When AlIn6 (C2/m) is calculated with GGA-PBE, the lattice constant a is 11.66 Å, the b is 3.331 Å, the c is 9.405 Å, the calculated density is 6.510 g/cm3, the mean nearest-neighbour (NN) spacing is 3.161 Å and the conventional unit cell angle β is 91.13 °. When a Ca_{Sc} center in AlSb2Sc (R3m) (1 in 7) is calculated with HSE (remark: doubtful), the total magnetic moment per cell is 1 Bohr magnetons. In experiments on NaO3Ta (Pm-3m), a = 3.89 Å (E2_1 (perovskite type), listed as cubic, diffraction). In experiments on NaO3Ta (perovskite type, Pnma), the density is 7.119 g/cm³ (X-ray cell volume). When cubic NaO3Ta is calculated with LDA, the lattice constant a is 3.919 Å, the calculated density is 6.950 g/cm3, the mean nearest-neighbour (NN) spacing is 2.122 Å and the average distance between Ta and its 6 nearest neighbours is 1.960 Å. We ran GGA-PBE on ordered InSbSe0.5Te2.5 (Cm) and found that its harmonic mean of the directional hole effective masses is 0.420 mₑ. We ran LDA on the orthorhombic GePt (010) surface (7.4 Å film) (remark: doubtful: it includes the strain energy of another functional's geometry) and found that its E_surf is 1.6 J m-2. We ran r²SCAN on the (100) surface of YCuAs2 (P4/nmm) (3.9 Å film) (remark: doubtful) and found that its density of states within about 0.2 eV of the Fermi energy is 0.196 states/eV per atom. When an In_{Ca} center in CaCdGe2Li4 (R-3m) (1 in 4) is calculated with vdW-DF-cx, the density of states within about 0.4 eV of the Fermi energy is 0.256 states/eV per atom. We ran rev-vdW-DF2 on a two-dimensional crystal of SSeZr (P3m1) (2 layers) and found that its electron effective mass m* is 0.42 mₑ. We ran GGA-PBE on ordered In0.5Ga0.5P (P3m1) and found that its lattice constant a is 4.056 Å and its c is 19.94 Å. When Na2TaNbO6 (R-3) is calculated with GGA-PBEsol, the ΔE_f is -2.6 eV per atom. We ran GGA-PBEsol on HfO9Pb3SnZr (Cm) and found that its ΔE_f is -2.2 eV per atom. We ran GGA-PBEsol on the ordered W0.5Mo0.5C (10-10) surface (P-3m1) (10.1 Å film) and found that its work function is 4.7 eV. We ran HSE on a Ge_{Al} center in a sheet of AlN (1 in 16) and found that its computed E_LUMO − E_HOMO is 0.000 eV. We ran RPBE on ordered ZnSe0.75S0.25 (P-43m) and found that its average volume per atom is 23 Å³ per atom. We ran GGA-PBEsol on Cu2FeSSe2 (P3m1) and found that its lattice constant a is 3.757 Å and its c is 17.22 Å. We ran GGA-PBEsol on the C2Mg (001) surface (I4/mmm) (14.1 Å film) and found that its electron affinity χ is 4.8 eV.